First-principles data

We ran MACE-MPA-0 (machine-learned potential) on Cd5HgS3Se3 in P3m1 and found that its elastic stiffness coefficient c44 is 11.52 GPa, its Poisson's ratio (Voigt–Reuss–Hill average) is 0.363, its polycrystalline P-wave velocity is 3.399 km/s, its transverse wave speed cT in a polycrystalline solid is 1.575 km/s and its θD^el is 173.2 K.
We ran PET-OMat-S (machine-learned potential) on ordered IrGe0.25Si0.75 in R3, no. 146 and found that its elastic stiffness coefficient c44 is 70.59 GPa.